crystal & symmetry & system & theory & result \\
\hline
Ti$_5$Si$_2$C$_3$ MAX phase & - & (01-18) facet & r²SCAN & surface formation energy 2.34 J m⁻² \\
LiNbO3-type MgSnO$_3$ & - & - & r²SCAN & ΔE$_f$ -2.32 eV per atom \\
AlTa$_4$Te$_8$ & F-43m, #216 & (100) facet & r²SCAN & surface formation energy 0.31 J m⁻² \\
AgCuHgSiS$_4$ & Pc, #7 & - & r²SCAN+rVV10 with the gap of HSE06, with independent particles & film extinction coefficient at 248 nm 1.22; real part of the film's complex refractive index at 248 nm 3.00 \\